Simulation summary

1. Al(dmap)I2 adsorbed on Al-terminated Ni2Al3(10-11), dmap: 1-dimethylamino-2-propoxide: r2SCAN+rVV10//rev-vdW-DF2 (remark: the same calculation in rev-vdW-DF2 missed its lab check on binding energies; some starts fell apart, so it may be short-lived) harmonic free energy of adsorption at 10 Pa and 200 °C -0.65 eV, harmonic free energy of adsorption at 10 Pa and 300 °C -0.36 eV, harmonic free energy of adsorption at 10 Pa and 400 °C -0.07 eV
2. CH3C(CH3)C(CH3)CH3 on the Al/Ru-terminated (110) surface of RuAl: rev-vdW-DF2 (remark: this method missed its lab check on binding energies) harmonic free energy of adsorption at 10 Pa and 200 °C 0.24 eV, harmonic free energy of adsorption at 10 Pa and 300 °C 0.54 eV, harmonic free energy of adsorption at 10 Pa and 400 °C 0.84 eV